Computed values

GeLaRh (001) surface in C2/m, 15.6 Å thick
functional: r²SCAN+SOC
remark: doubtful: it includes the strain energy of another functional's geometry
specific surface energy: 0.87 J/m²

VCo4Ga3 in I4/mmm, (100) surface, 10.0 Å film
functional: r2SCAN meta-GGA
remark: doubtful: the cell isn't fully relaxed
specific surface energy: 1.95 J/m²

B₄Fe₃ (010) surface in Immm, 4.4 Å thick
functional: PBEsol+DMFT
largest lasting magnetic moment of any d shell in the paramagnetic regime: 1.149 Bohr magnetons
largest instantaneous d-electron local moment: 2.004 Bohr magnetons
effective mass enhancement: 3.038

Nb₅Si₃ in P6₃/mcm, Rh(Nb) center (8-fold site), 1 out of 20
functional: GAM
density of electronic states g(E) within roughly 0.4 eV on either side of the Fermi level: 0.739 states/eV per atom

GeNi₁₀Si in P-1
functional: SevenNet-l3i5 (machine-learned potential)
formation energy per atom: -0.23 eV per atom

AuGaLa₆ in C2/m, Li(Au) center, 1 out of 4
functional: DFT (PBEsol)
ΔE_sub: 1.38 eV

FeMoTi₆ in I4/mmm, W(Mo) center, 1 out of 4
functional: DFT (PBEsol)
density of electronic states g(E) within roughly 0.4 eV on either side of the Fermi level: 1.419 states/eV per atom

Sc4As3Se in Cmmm, S substituting for Se, 1 in 4
functional: r²SCAN+D3(BJ)-ATM
density of electronic states g(E) within roughly 0.4 eV on either side of the Fermi level: 0.254 states/eV per atom